{"compound": "Na2Ni(NH3)2(NH2)4", "space_group": "I4/m", "method": "r²SCAN+rVV10", "calculated Eg (direct) [eV]": 1.94}
{"compound": "bismuth vanadium oxide (BiVO₄)", "space_group": "#60", "method": "GW (G0W0 from r²SCAN)", "calculated Eg (direct) [eV]": 4.10, "Z(VBM)": 0.75, "CBM quasiparticle weight Z": 0.74, "calculated fundamental gap including spin–orbit effects [eV]": 3.87, "calculated smallest direct gap including spin–orbit coupling (SOC) [eV]": 3.94}